Compound, Space group, Method, Volume at 300 K from a machine-learned potential including vibrational effects [Å³ per atom]
tetragonal AgNaTe, #129, "a learned potential, at 300 K with vibrations, on a structure that the potential relaxed and DFT didn't", 25.59